Relaxed structures from a DFT study of C on Si's site near the interface of nitrided SiO2 on 4H-SiC(11-20)

They can include metastable forms and reference structures, such as a clean host or a free molecule. Learned potentials proposed many of the starting structures, and made any amorphous part.

A periodic cell (C137H8N24O120Si213, charge -1, net moment 1 μB), relaxed in HSE06:
502
Lattice="10.6618 10.0772 0 -10.6618 10.0772 0 0.2082 1.0451 27.3764" pbc="T T T"
Si -8.03 10.247 0.621
Si 2.627 10.248 0.617
C -7.941 12.209 0.586
C 2.717 12.209 0.58
Si 0.948 2.885 0.654
Si -0.712 5.39 0.694
Si -4.467 7.817 0.734
Si 6.197 7.817 0.728
C -4.364 9.691 0.724
C 6.297 9.691 0.713
Si -2.654 10.482 0.749
Si 8.008 10.482 0.736
Si 0.944 12.961 0.66
Si -0.711 15.466 0.699
Si 4.589 5.286 0.803
Si 0.933 7.846 0.787
Si -4.402 12.931 0.809
Si 6.257 12.931 0.799
Si 4.585 15.362 0.802
Si 0.939 17.92 0.79
N -4.456 4.605 0.915
N 0.872 4.646 0.866
N -6.037 7.036 0.929
N 4.627 7.036 0.924
N -0.652 7.138 0.916
N -9.657 9.604 0.867
N 1 9.607 0.87
N -2.819 12.229 0.933
N 7.842 12.229 0.921
N -4.453 14.681 0.919
N 0.872 14.721 0.873
N -0.647 17.213 0.915
C 0.035 2.128 2.138
C -1.732 4.669 2.13
C -7.046 9.658 2.145
C 3.613 9.659 2.138
C 0.034 12.206 2.148
C -1.731 14.745 2.136
Si 0.072 0.239 2.182
Si -1.757 2.778 2.184
C 3.578 4.642 2.236
Si -3.503 5.285 2.212
Si 1.815 5.274 2.215
C -3.458 7.172 2.167
C 1.875 7.155 2.229
C 7.207 7.171 2.162
Si -7.016 7.752 2.228
Si -1.684 7.799 2.196
Si 3.646 7.752 2.221
C -1.704 9.701 2.172
C 8.96 9.701 2.158
Si -5.291 10.341 2.221
Si 0.069 10.317 2.188
Si 5.37 10.341 2.21
Si -7.085 12.822 2.221
Si 3.575 12.822 2.217
Si -1.756 12.855 2.195
C 3.577 14.718 2.236
Si -3.5 15.361 2.215
Si 1.814 15.35 2.222
C 1.875 17.23 2.235
Si -1.681 17.876 2.192
C -5.322 12.223 2.265
C 5.338 12.223 2.255
Si 0.912 2.752 3.725
Si -0.844 5.284 3.731
Si -4.367 7.799 3.747
Si 6.298 7.798 3.739
C -9.728 9.687 3.745
C -4.381 9.691 3.744
C 6.281 9.691 3.73
Si -7.949 10.295 3.726
Si -2.599 10.326 3.749
Si 2.712 10.296 3.72
Si 8.063 10.326 3.733
C -7.976 12.194 3.737
C 2.685 12.195 3.735
C 8.056 12.229 3.749
Si 0.911 12.83 3.736
Si -0.843 15.361 3.737
C 0.93 4.646 3.752
C -4.382 4.662 3.767
Si 4.492 5.274 3.774
C -6.147 7.176 3.782
C -0.834 7.185 3.758
C 4.518 7.175 3.773
Si 0.954 7.795 3.762
C 0.932 9.688 3.751
C -2.604 12.228 3.763
Si -4.395 12.844 3.778
Si 6.265 12.845 3.769
C -4.38 14.738 3.77
C 0.93 14.723 3.761
Si 4.49 15.353 3.776
C -0.832 17.261 3.756
Si 0.955 17.871 3.767
Si 0.052 0.241 5.283
C 0.041 2.134 5.266
Si -1.73 2.763 5.286
C 3.601 4.639 5.294
C -1.729 4.652 5.271
Si -3.503 5.285 5.297
Si 1.825 5.274 5.287
C -3.491 7.179 5.284
C 1.842 7.171 5.287
C 7.175 7.176 5.276
Si -7.047 7.799 5.306
Si -1.716 7.801 5.293
Si 3.619 7.796 5.295
C -7.056 9.688 5.279
C -1.725 9.69 5.287
C 3.608 9.685 5.265
C 8.939 9.689 5.266
Si -5.277 10.316 5.288
Si 0.053 10.317 5.294
Si 5.386 10.316 5.271
C -5.287 12.211 5.297
C 0.044 12.212 5.285
C 5.372 12.212 5.286
Si -7.068 12.826 5.285
Si -1.728 12.838 5.301
Si 3.593 12.829 5.281
C -1.726 14.727 5.279
C 3.598 14.719 5.298
Si -3.499 15.36 5.299
Si 1.823 15.354 5.298
C 1.839 17.25 5.299
Si -1.714 17.878 5.289
Si 0.934 2.759 6.803
C 0.939 4.646 6.814
C -4.396 4.652 6.825
Si -0.834 5.28 6.812
Si 4.496 5.273 6.829
C -6.168 7.179 6.841
C -0.825 7.174 6.818
C 4.506 7.169 6.825
Si -4.391 7.8 6.823
Si 0.951 7.793 6.822
Si 6.28 7.798 6.811
C -9.726 9.689 6.821
C -4.402 9.688 6.828
C 0.944 9.683 6.828
C 6.269 9.686 6.8
Si -7.956 10.318 6.831
Si -2.619 10.318 6.83
Si 2.718 10.315 6.816
Si 8.043 10.32 6.801
C -7.953 12.21 6.822
C -2.619 12.212 6.834
C 2.709 12.209 6.82
C 8.036 12.215 6.812
Si -4.397 12.835 6.832
Si 0.937 12.838 6.825
Si 6.261 12.84 6.819
C -4.389 14.724 6.828
C 0.941 14.73 6.833
Si -0.832 15.359 6.821
Si 4.489 15.359 6.834
C -0.826 17.251 6.816
Si 0.945 17.882 6.834
C 0.038 2.137 8.317
Si -1.734 2.76 8.347
C -1.728 4.647 8.341
C -3.491 7.173 8.343
C 1.846 7.162 8.344
C 7.176 7.171 8.335
C 3.611 9.682 8.349
C 8.93 9.684 8.319
Si 5.385 10.319 8.338
C 5.367 12.214 8.34
Si -1.713 17.876 8.347
C 3.607 4.641 8.357
Si -3.501 5.281 8.356
Si 1.83 5.264 8.352
Si -7.061 7.808 8.384
Si -1.715 7.792 8.352
Si 3.621 7.791 8.362
C -7.098 9.695 8.393
C -1.719 9.682 8.357
Si -5.301 10.318 8.371
Si 0.058 10.312 8.373
C -5.287 12.212 8.358
C 0.051 12.207 8.358
Si -7.064 12.828 8.37
Si -1.725 12.833 8.371
Si 3.596 12.839 8.362
C -1.72 14.722 8.356
C 3.597 14.732 8.362
Si -3.494 15.357 8.358
Si 1.822 15.376 8.375
C 1.822 17.285 8.38
Si 0.03 20.407 8.357
Si 0.915 2.722 9.869
C -4.393 4.648 9.885
C 0.933 4.617 9.878
Si -0.835 5.26 9.882
Si 4.506 5.271 9.89
C -6.151 7.175 9.904
C -0.813 7.157 9.871
C 4.528 7.168 9.891
Si -4.376 7.793 9.883
Si 0.964 7.78 9.878
Si 6.305 7.802 9.872
C -4.388 9.681 9.882
C 0.956 9.672 9.913
C 6.287 9.686 9.855
Si -2.608 10.31 9.898
Si 2.731 10.307 9.9
Si 8.068 10.327 9.858
C -7.959 12.213 9.91
C -2.617 12.205 9.905
C 2.714 12.204 9.904
C 8.021 12.213 9.867
Si -4.393 12.836 9.891
Si 0.937 12.829 9.9
Si 6.258 12.838 9.87
C -4.378 14.728 9.893
C 0.942 14.718 9.898
Si -0.83 15.354 9.897
Si 4.497 15.359 9.895
C -0.816 17.245 9.871
Si 0.93 17.926 9.936
C -9.86 9.779 9.998
Si -8.008 10.325 9.967
C 10.473 10.473 10.998
C -0.011 1.918 11.317
C 9.115 9.782 11.338
Si -1.745 2.709 11.414
C -1.728 4.61 11.416
C 3.626 4.638 11.417
Si 1.836 5.231 11.405
Si -3.501 5.265 11.422
C 1.864 7.148 11.387
C -3.468 7.164 11.397
C 7.228 7.21 11.391
Si -1.684 7.78 11.407
Si 3.646 7.78 11.432
C -1.707 9.674 11.425
C 3.63 9.679 11.435
Si -5.274 10.31 11.417
Si 5.422 10.314 11.391
C -5.277 12.213 11.411
C 0.049 12.19 11.428
C 5.387 12.215 11.402
Si 3.599 12.833 11.446
C -1.723 14.71 11.434
C 3.621 14.726 11.425
Si -3.484 15.375 11.424
Si 1.836 15.356 11.43
C 1.849 17.262 11.427
Si -1.623 17.926 11.408
Si -7.034 7.795 11.453
C -7.059 9.684 11.471
Si 0.068 10.293 11.466
Si -7.072 12.817 11.456
Si -1.733 12.816 11.453
Si 0.872 2.56 12.941
C 0.924 4.532 12.913
Si -0.803 5.239 12.925
C -0.752 7.136 12.924
Si 1.013 7.759 12.94
Si 6.357 7.792 12.944
C -4.344 9.677 12.939
C 6.367 9.685 12.901
Si -0.797 15.361 12.941
C -0.74 17.241 12.937
Si 4.495 5.27 12.97
C -6.085 7.152 13.001
C 4.583 7.155 12.987
Si -4.326 7.78 12.956
Si -2.573 10.281 12.991
Si 2.728 10.313 12.981
Si 8.178 10.299 12.951
C -7.984 12.173 13.022
C -2.631 12.189 13.023
C 2.678 12.195 13.021
C 8.039 12.196 13.004
Si -4.402 12.838 12.96
Si 0.903 12.78 12.992
Si 6.271 12.827 12.953
C -4.379 14.732 12.991
C 0.943 14.677 12.962
C 6.279 14.717 12.998
Si 4.493 15.348 12.983
Si 1.03 17.902 13.023
C 0.971 9.652 13.062
Si -7.956 10.278 13.063
C 1.077 19.667 13.325
N -3.312 7.118 14.244
N 2.034 7.052 14.183
N -5.423 12.209 14.234
N 5.247 12.184 14.225
N 2.073 17.109 14.231
N -3.316 17.201 14.243
N -0.082 1.963 14.301
N 3.502 4.595 14.275
Si 1.885 5.309 14.345
N -1.626 9.551 14.317
N 9.03 9.559 14.315
Si 5.4 10.426 14.327
N -0.077 12.058 14.299
N 3.517 14.656 14.291
Si -3.401 5.362 14.439
Si -1.701 7.789 14.397
Si 3.602 7.787 14.442
C 3.691 9.655 14.438
Si -5.265 10.446 14.371
Si -7.015 12.919 14.436
Si 3.669 12.915 14.445
Si 1.908 15.408 14.395
Si -3.404 15.451 14.438
Si -1.701 17.886 14.397
Si -1.643 2.736 14.5
C -1.65 4.645 14.518
Si -7.043 7.794 14.476
C -6.916 9.658 14.509
Si -0.048 10.309 14.545
Si -1.655 12.831 14.511
C -1.651 14.733 14.523
Si -0.013 20.35 14.57
H -7.449 10.007 15.402
H 3.206 10.021 15.352
O 6.362 10.084 15.569
O -4.228 10.169 15.575
O 0.93 5.125 15.674
O -0.992 7.09 15.708
O 0.926 15.191 15.705
O -1.002 17.172 15.712
O -4.179 4.942 15.794
H -2.227 12.338 15.782
H 8.418 12.331 15.761
O -4.192 15.01 15.782
Si -0.662 5.48 15.874
O -6.442 7.273 15.899
O 4.16 7.304 15.891
Si -0.665 15.569 15.885
O -7.499 12.581 15.974
O 3.174 12.571 15.979
O 0.448 9.895 16.076
O 0.329 20.024 16.177
O 4.156 4.664 17.1
Si -4.243 10.015 17.149
Si 6.393 9.992 17.149
O 4.173 14.736 17.104
Si -4.927 15.116 17.195
Si 5.75 15.117 17.208
O -1.084 5.066 17.385
Si -6.009 7.582 17.413
Si 4.624 7.58 17.406
Si -7.322 13.379 17.384
Si 3.353 13.379 17.388
O -1.105 15.148 17.389
O -5.501 9.106 17.579
O 5.125 9.102 17.599
O -2.875 9.333 17.603
O 7.755 9.31 17.621
O 5.824 6.55 17.744
Si 0.542 9.972 17.707
O -4.823 6.542 17.782
O -4.243 11.469 17.802
O 6.411 11.465 17.76
Si 0.489 20.053 17.776
O 1.904 3.544 18.056
O 0.418 11.519 18.12
O 1.925 13.64 18.068
O 0.364 1.43 18.25
O -4.255 14.068 18.218
O 6.42 14.055 18.218
O -8.74 9.428 18.304
O 1.956 9.423 18.271
O 3.433 17.426 18.446
O 3.423 7.327 18.456
O -6.436 12.576 18.489
O 4.231 12.567 18.489
O -0.575 9.167 18.578
O -0.607 19.21 18.642
Si -4.832 12.644 18.703
Si 5.836 12.629 18.688
Si 0.954 2.682 19.04
Si -0.772 5.052 18.964
Si -2.125 9.304 19.021
Si 8.5 9.271 19.043
Si 0.956 12.744 19
Si -0.781 15.105 18.964
O 0.445 6.072 19.309
Si -7.919 8.499 19.34
Si 2.752 8.498 19.337
O 0.444 16.11 19.318
O -0.335 13.617 19.411
O -0.32 3.583 19.451
O -2.759 8.055 19.822
O -2.799 18.096 19.838
O -2.033 5.526 19.874
O -2.39 10.613 19.948
O -2.036 15.571 19.887
O 8.236 10.582 19.966
O -6.718 9.303 20.062
O 3.954 9.295 20.063
O -4.356 12.431 20.217
O 6.297 12.409 20.205
O -8.828 12.315 20.315
O 1.796 12.258 20.29
O 1.801 7.906 20.51
O 1.807 17.953 20.51
Si 0.667 6.792 20.743
Si 0.664 16.849 20.742
Si -2.219 6.876 20.764
Si -2.227 16.925 20.772
Si -3.46 11.304 20.954
Si 7.185 11.296 20.968
O -0.752 7.402 21.239
O -0.759 17.46 21.231
O -4.519 10.166 21.44
Si -6.098 9.786 21.464
Si 4.548 9.777 21.478
O 6.121 10.177 21.48
O -6.914 11.119 21.83
O 3.708 11.098 21.836
Si -8.292 11.937 21.768
Si 2.333 11.918 21.756
O 1.03 5.709 21.899
O 1.028 15.777 21.907
O -3.188 6.623 22.023
O -3.186 16.673 22.039
O -2.62 12.054 22.122
O 8.036 12.064 22.116
O -6.344 8.603 22.538
O 4.306 8.586 22.543
O -9.47 11.077 22.488
O 1.155 11.07 22.487
O 2.662 13.237 22.641
O -0.989 4.129 22.665
O -7.966 13.248 22.663
O -0.994 14.2 22.666
O 6.995 14.312 22.95
Si -2.348 3.289 23.042
O -3.672 14.293 22.972
Si -2.347 13.356 23.051
Si 0.18 5.163 23.168
Si 0.175 15.232 23.173
Si -3.817 5.814 23.289
Si -3.821 15.874 23.306
O -5.35 6.329 23.553
O 5.307 6.316 23.564
Si -5.721 7.902 23.844
Si 4.937 7.89 23.85
O -0.47 6.375 23.989
O -0.476 16.442 23.994
O -4.269 8.543 24.077
O 6.389 8.534 24.075
Si -9.638 10.864 24.08
Si 1.017 10.854 24.081
Si 2.325 3.403 24.215
O 1.208 4.548 24.24
Si 2.32 13.471 24.203
O 1.202 14.616 24.244
O 10.135 10.743 24.44
O -8.763 9.605 24.544
O 1.904 9.598 24.532
O -0.527 10.728 24.465
O -2.085 12.859 24.575
O 8.565 12.865 24.567
O -2.962 5.999 24.662
O -2.967 16.068 24.677
O 1.651 12.142 24.828
O -9.014 12.152 24.835
O -3.102 10.524 25.037
O 7.562 10.521 25.019
Si -1.558 6.668 25.124
O -6.664 8.241 25.129
O 3.997 8.235 25.135
O -1.778 8.265 25.067
O -7.064 13.836 25.122
O 3.594 13.832 25.109
Si -1.561 16.74 25.13
O -1.778 18.338 25.061
Si -3.232 8.937 25.219
Si 7.43 8.935 25.211
Si -1.772 11.414 25.213
Si 8.887 11.417 25.196
Si -7.817 9.185 25.782
Si 2.841 9.182 25.779
O -1.122 6.134 26.588
O -3.758 8.408 26.643
O 6.907 8.41 26.637
O -7.273 10.496 26.631
O 3.381 10.495 26.628
Si 4.037 14.075 26.64
O -1.123 16.21 26.594
Si -6.619 14.075 26.651
H 0.425 3.624 26.788
O 1.878 8.381 26.802
O -1.505 11.409 26.798
O 9.155 11.409 26.782
O 5.587 13.556 26.847
H 0.414 13.701 26.799
O 1.89 18.454 26.808
O 4.114 5.623 26.871
O -5.07 13.554 26.856
O 4.109 15.7 26.869
H -4.695 11.083 27.21
H 5.967 11.079 27.199

A periodic cell (C137H8N24O120Si213, charge -2), relaxed in HSE06:
502
Lattice="10.6618 10.0772 0 -10.6618 10.0772 0 0.2082 1.0451 27.3764" pbc="T T T"
Si -8.031 10.247 0.625
Si 2.626 10.248 0.619
C -7.942 12.209 0.586
C 2.716 12.21 0.58
Si 0.947 2.884 0.656
Si -0.713 5.389 0.697
Si -4.469 7.817 0.737
Si 6.197 7.817 0.731
C -4.366 9.691 0.724
C 6.297 9.691 0.712
Si 8.008 10.483 0.738
Si 0.943 12.962 0.662
Si -0.711 15.466 0.703
Si 4.589 5.286 0.806
Si 0.932 7.846 0.789
Si -2.656 10.483 0.752
Si -4.403 12.931 0.811
Si 6.257 12.931 0.801
Si 4.584 15.363 0.804
Si 0.938 17.92 0.793
N -4.456 4.605 0.914
N 0.872 4.646 0.864
N -6.038 7.036 0.929
N 4.626 7.037 0.922
N -0.653 7.138 0.914
N -9.658 9.605 0.865
N 0.999 9.607 0.868
N -2.819 12.229 0.932
N 7.842 12.23 0.918
N -4.453 14.681 0.918
N 0.872 14.722 0.873
N -0.648 17.214 0.914
C 0.034 2.129 2.136
C -1.733 4.669 2.128
C -7.047 9.658 2.145
C 3.613 9.659 2.136
C 0.033 12.206 2.148
C -1.731 14.745 2.136
Si 0.072 0.238 2.185
Si -1.758 2.777 2.185
C 3.578 4.642 2.235
Si -3.503 5.284 2.214
Si 1.814 5.274 2.217
C -3.459 7.172 2.167
C 1.874 7.155 2.227
C 7.207 7.171 2.161
Si -7.017 7.752 2.231
Si -1.684 7.799 2.197
Si 3.646 7.752 2.222
C -1.705 9.701 2.171
C 8.959 9.701 2.156
Si -5.293 10.34 2.225
Si 0.069 10.317 2.189
Si 5.37 10.341 2.211
Si -7.086 12.821 2.225
Si 3.575 12.822 2.219
Si -1.757 12.855 2.197
C 3.576 14.719 2.237
Si -3.5 15.361 2.217
Si 1.813 15.351 2.225
C 1.875 17.231 2.236
Si -1.68 17.876 2.195
C -5.323 12.223 2.265
C 5.337 12.223 2.254
Si 0.91 2.751 3.728
C 0.93 4.646 3.75
Si -0.845 5.283 3.733
Si -4.369 7.799 3.75
Si 6.298 7.799 3.742
C -9.731 9.689 3.745
C -4.383 9.691 3.745
C 0.93 9.688 3.748
C 6.28 9.691 3.728
Si -7.952 10.294 3.732
Si 2.711 10.296 3.721
Si 8.064 10.326 3.735
C -7.977 12.194 3.737
C 2.684 12.195 3.734
C 8.055 12.229 3.747
Si 0.911 12.831 3.738
Si -0.844 15.362 3.74
C -4.383 4.662 3.766
Si 4.492 5.274 3.776
C -6.148 7.176 3.782
C -0.834 7.185 3.756
C 4.518 7.175 3.772
Si 0.954 7.795 3.763
Si -2.601 10.326 3.751
C -2.605 12.228 3.762
Si -4.396 12.844 3.781
Si 6.265 12.845 3.771
C -4.38 14.737 3.769
C 0.93 14.723 3.762
Si 4.489 15.354 3.779
C -0.832 17.261 3.755
Si 0.955 17.874 3.773
Si 0.053 0.239 5.298
C 0.04 2.136 5.263
Si -1.731 2.76 5.289
C 3.601 4.639 5.293
C -1.73 4.652 5.269
Si -3.503 5.285 5.299
Si 1.825 5.275 5.287
C -3.491 7.179 5.284
C 1.842 7.172 5.284
C 7.176 7.176 5.275
Si -7.051 7.801 5.31
Si -1.717 7.801 5.294
Si 3.62 7.796 5.296
C -7.059 9.689 5.281
C -1.726 9.689 5.285
C 3.607 9.685 5.262
C 8.937 9.69 5.261
Si -5.282 10.315 5.292
Si 0.052 10.317 5.295
Si 5.385 10.316 5.273
C -5.287 12.21 5.297
C 0.043 12.211 5.283
C 5.37 12.212 5.284
Si -7.07 12.825 5.289
Si -1.729 12.839 5.302
Si 3.592 12.83 5.283
C -1.726 14.726 5.279
C 3.597 14.719 5.298
Si -3.499 15.36 5.301
Si 1.821 15.357 5.302
C 1.836 17.252 5.302
Si -1.712 17.88 5.294
Si 0.932 2.757 6.804
C 0.94 4.649 6.809
C -4.397 4.651 6.823
Si -0.833 5.28 6.812
Si 4.496 5.272 6.83
C -6.168 7.178 6.84
C -0.824 7.175 6.815
C 4.506 7.168 6.823
Si -4.392 7.8 6.824
Si 0.952 7.793 6.821
Si 6.282 7.799 6.815
C -9.742 9.701 6.834
C -4.402 9.688 6.827
C 0.944 9.683 6.825
C 6.265 9.686 6.795
Si -7.975 10.315 6.84
Si -2.62 10.318 6.83
Si 2.719 10.314 6.816
Si 8.044 10.312 6.803
C -7.953 12.21 6.822
C -2.619 12.211 6.833
C 2.708 12.208 6.818
C 8.035 12.212 6.81
Si -4.398 12.834 6.835
Si 0.937 12.837 6.826
Si 6.263 12.837 6.82
C -4.389 14.722 6.828
C 0.94 14.726 6.832
Si -0.831 15.36 6.823
Si 4.489 15.359 6.836
C -0.824 17.246 6.815
Si 0.94 17.9 6.842
C 0.039 2.151 8.311
C -1.73 4.651 8.338
Si 1.832 5.267 8.349
C -3.491 7.173 8.342
C 1.848 7.164 8.34
C 7.175 7.165 8.334
C 3.611 9.682 8.345
C 8.917 9.662 8.3
Si 5.392 10.316 8.344
C 5.365 12.214 8.337
Si -1.715 17.875 8.346
Si -1.731 2.759 8.352
C 3.607 4.639 8.356
Si -3.501 5.281 8.356
Si -7.065 7.81 8.385
Si -1.715 7.792 8.352
Si 3.624 7.792 8.362
C -7.095 9.695 8.392
C -1.719 9.681 8.356
Si -5.306 10.316 8.371
Si 0.059 10.311 8.373
Si 10.652 10.35 8.447
C -5.288 12.21 8.358
C 0.051 12.205 8.357
Si -7.068 12.824 8.374
Si -1.724 12.833 8.372
Si 3.598 12.838 8.361
C -1.72 14.72 8.356
C 3.596 14.729 8.361
Si -3.494 15.357 8.361
Si 1.822 15.377 8.375
C 1.824 17.279 8.378
C 6.299 9.694 9.846
Si 0.907 2.732 9.864
C -4.395 4.649 9.883
C 0.936 4.627 9.871
Si -0.835 5.26 9.879
Si 4.508 5.27 9.889
C -6.152 7.174 9.903
C -0.813 7.158 9.868
C 4.531 7.168 9.889
Si -4.378 7.792 9.882
Si 0.966 7.778 9.876
Si 6.311 7.816 9.871
C -4.387 9.68 9.881
C 0.958 9.67 9.911
Si -2.609 10.308 9.897
Si 2.735 10.304 9.898
Si 8.143 10.339 9.865
C -7.963 12.207 9.91
C -2.616 12.202 9.904
C 2.714 12.201 9.903
C 8.015 12.221 9.864
Si -4.394 12.833 9.892
Si 0.939 12.828 9.9
Si 6.259 12.835 9.869
C -4.378 14.723 9.892
C 0.943 14.715 9.897
Si -0.828 15.358 9.898
Si 4.496 15.359 9.894
C -0.813 17.243 9.873
Si 0.938 17.93 9.938
C -9.828 9.749 9.987
Si -8.016 10.312 9.972
C 10.337 10.541 10.748
C -0.027 1.922 11.286
C 9.092 9.754 11.349
Si -1.743 2.714 11.401
C -1.732 4.617 11.413
C 3.627 4.634 11.415
Si 1.836 5.228 11.401
Si -3.502 5.265 11.418
C 1.867 7.147 11.385
C -3.469 7.164 11.396
C 7.227 7.203 11.389
Si -1.684 7.777 11.405
Si 3.649 7.779 11.428
C -1.706 9.672 11.424
C 3.635 9.677 11.432
Si -5.274 10.306 11.419
Si 5.436 10.308 11.378
C -5.276 12.209 11.411
C 0.05 12.186 11.427
C 5.387 12.212 11.4
Si 3.603 12.829 11.444
C -1.722 14.706 11.434
C 3.623 14.721 11.425
Si -3.484 15.374 11.421
Si 1.838 15.353 11.431
C 1.852 17.251 11.431
Si -1.624 17.931 11.411
Si -7.036 7.793 11.454
C -7.051 9.681 11.476
Si 0.069 10.29 11.463
Si -7.075 12.81 11.453
Si -1.732 12.814 11.452
Si 0.861 2.525 12.917
C 0.924 4.523 12.905
Si -0.8 5.234 12.918
C -0.749 7.133 12.921
Si 1.015 7.754 12.936
Si 6.36 7.79 12.94
C -4.339 9.674 12.94
C 6.367 9.681 12.9
Si 8.19 10.283 12.942
Si 6.278 12.818 12.948
Si -0.794 15.359 12.94
C -0.737 17.232 12.941
Si 4.495 5.266 12.967
C -6.082 7.147 13.002
C 4.585 7.151 12.986
Si -4.325 7.778 12.954
Si -2.571 10.278 12.989
Si 2.732 10.308 12.976
C -7.983 12.165 13.019
C -2.63 12.185 13.022
C 2.68 12.19 13.019
C 8.043 12.188 12.998
Si -4.402 12.835 12.958
Si 0.905 12.775 12.99
C -4.378 14.727 12.99
C 0.945 14.669 12.963
C 6.281 14.712 12.996
Si 4.495 15.344 12.981
Si 1.03 17.902 13.023
C 0.974 9.648 13.06
Si -7.957 10.27 13.064
C 1.086 19.658 13.341
N 2.034 7.047 14.181
N -3.31 7.114 14.243
N -5.421 12.207 14.235
N 5.25 12.18 14.223
N 2.077 17.1 14.233
N -3.315 17.197 14.244
N -0.081 1.957 14.303
N 3.502 4.59 14.273
Si 1.882 5.3 14.335
N -1.623 9.546 14.317
N 9.028 9.555 14.332
Si 5.402 10.42 14.318
N -0.075 12.052 14.299
N 3.52 14.649 14.291
Si -3.397 5.357 14.432
Si -1.698 7.784 14.393
Si 3.602 7.782 14.437
C 3.692 9.65 14.436
Si -5.262 10.443 14.369
Si -7.018 12.912 14.428
Si 3.673 12.909 14.439
Si -3.402 15.449 14.433
Si 1.91 15.402 14.392
Si -1.697 17.885 14.396
Si -1.641 2.726 14.491
C -1.648 4.64 14.513
Si -7.043 7.79 14.473
C -6.907 9.653 14.512
Si -0.046 10.305 14.54
Si -1.653 12.826 14.508
C -1.651 14.726 14.523
Si -0.011 20.343 14.567
H 3.206 10.017 15.349
H -7.445 10.002 15.401
O 6.356 10.081 15.57
O -4.222 10.172 15.576
O 0.932 5.119 15.67
O -0.991 7.085 15.707
O 0.927 15.183 15.706
O -1.004 17.166 15.717
O -4.174 4.941 15.793
H -2.223 12.331 15.78
H 8.416 12.332 15.756
O -4.189 15.007 15.782
Si -0.661 5.474 15.865
O -6.439 7.268 15.9
O 4.156 7.303 15.892
Si -0.664 15.564 15.879
O -7.498 12.578 15.972
O 3.175 12.566 15.977
O 0.448 9.894 16.077
O 0.329 20.026 16.186
O 4.157 4.662 17.102
Si -4.239 10.014 17.147
Si 6.394 9.987 17.146
O 4.176 14.733 17.105
Si -4.926 15.114 17.19
Si 5.753 15.115 17.203
O -1.079 5.064 17.381
Si -6.005 7.579 17.411
Si 4.625 7.578 17.404
Si -7.322 13.375 17.378
Si 3.356 13.375 17.381
O -1.102 15.141 17.388
O -5.493 9.101 17.584
O 5.127 9.098 17.605
O -2.869 9.336 17.604
O 7.755 9.304 17.622
O 5.824 6.547 17.744
Si 0.544 9.971 17.704
O -4.821 6.537 17.786
O -4.241 11.465 17.808
O 6.415 11.457 17.768
Si 0.488 20.052 17.779
O 1.906 3.541 18.055
O 0.422 11.517 18.124
O 1.93 13.638 18.068
O -4.255 14.068 18.219
O 6.422 14.051 18.215
O 0.363 1.426 18.267
O -8.74 9.428 18.312
O 1.957 9.421 18.27
O 3.438 17.426 18.448
O 3.427 7.325 18.461
O -6.436 12.574 18.488
O 4.232 12.563 18.486
O -0.571 9.169 18.582
Si -4.833 12.643 18.701
Si 5.838 12.626 18.684
O -0.605 19.207 18.65
Si 0.956 2.683 19.042
Si -0.768 5.052 18.958
Si -2.122 9.306 19.02
Si 8.5 9.269 19.042
Si 0.961 12.744 18.999
Si -0.777 15.103 18.961
O 0.447 6.075 19.307
Si -7.916 8.498 19.34
Si 2.754 8.498 19.336
O 0.447 16.11 19.319
O -0.329 13.618 19.414
O -0.315 3.587 19.455
O -2.757 8.058 19.823
O -2.798 18.095 19.842
O -2.03 5.527 19.87
O -2.031 15.569 19.888
O -2.388 10.614 19.951
O 8.235 10.58 19.967
O -6.715 9.303 20.064
O 3.95 9.3 20.065
O -4.358 12.432 20.218
O 6.295 12.411 20.205
O -8.823 12.323 20.32
O 1.801 12.259 20.291
O 1.803 7.906 20.511
O 1.812 17.95 20.514
Si 0.669 6.792 20.741
Si 0.667 16.849 20.741
Si -2.217 6.877 20.761
Si -2.224 16.924 20.772
Si -3.46 11.306 20.953
Si 7.184 11.297 20.965
O -0.751 7.402 21.239
O -0.756 17.459 21.233
O -4.518 10.168 21.442
Si -6.097 9.787 21.465
Si 4.547 9.779 21.479
O 6.12 10.178 21.482
O -6.913 11.12 21.834
O 3.709 11.1 21.843
Si -8.289 11.939 21.771
Si 2.335 11.92 21.758
O 1.032 5.71 21.898
O 1.029 15.776 21.908
O -3.186 6.622 22.021
O -3.183 16.671 22.039
O -2.62 12.057 22.122
O 8.036 12.065 22.114
O -6.342 8.604 22.539
O 4.307 8.586 22.543
O -9.468 11.08 22.49
O 1.155 11.072 22.488
O 2.662 13.239 22.643
O -0.99 4.131 22.664
O -7.962 13.248 22.667
O -0.995 14.201 22.668
O 6.995 14.313 22.948
Si -2.348 3.29 23.04
O -3.673 14.294 22.973
Si -2.347 13.357 23.052
Si 0.18 5.165 23.166
Si 0.175 15.234 23.174
Si -3.815 5.815 23.288
Si -3.82 15.875 23.307
O -5.349 6.329 23.551
O 5.309 6.317 23.563
Si -5.721 7.902 23.846
Si 4.937 7.891 23.85
O -0.47 6.376 23.987
O -0.476 16.444 23.994
O -4.268 8.542 24.078
O 6.389 8.534 24.074
Si -9.637 10.865 24.082
Si 1.018 10.855 24.082
Si 2.326 3.404 24.219
O 1.207 4.549 24.238
Si 2.32 13.473 24.206
O 1.202 14.617 24.245
O 10.135 10.744 24.439
O -8.762 9.607 24.544
O 1.905 9.6 24.53
O -0.527 10.73 24.465
O -2.085 12.859 24.575
O 8.565 12.865 24.564
O -2.96 6 24.659
O -2.966 16.069 24.677
O 1.65 12.143 24.829
O -9.015 12.154 24.837
O -3.101 10.524 25.032
O 7.562 10.521 25.013
Si -1.557 6.669 25.125
O -6.665 8.241 25.129
O 3.996 8.236 25.134
O -1.778 8.265 25.065
O -7.064 13.839 25.125
O 3.594 13.834 25.11
Si -1.56 16.742 25.133
O -1.778 18.339 25.06
Si -3.232 8.938 25.221
Si 7.43 8.936 25.212
Si -1.773 11.414 25.214
Si 8.886 11.418 25.196
Si -7.818 9.186 25.785
Si 2.841 9.183 25.78
O -1.12 6.135 26.587
O -3.758 8.41 26.643
O 6.905 8.412 26.636
O -7.273 10.498 26.631
O 3.38 10.497 26.626
Si 4.037 14.076 26.644
O -1.121 16.211 26.594
Si -6.62 14.075 26.655
H 0.428 3.626 26.787
O 1.876 8.382 26.8
O -1.508 11.408 26.798
O 9.152 11.409 26.779
O 5.587 13.557 26.846
H 0.415 13.702 26.799
O 1.888 18.455 26.807
O 4.115 5.624 26.871
O -5.07 13.555 26.856
O 4.109 15.701 26.869
H -4.698 11.083 27.212
H 5.965 11.079 27.198
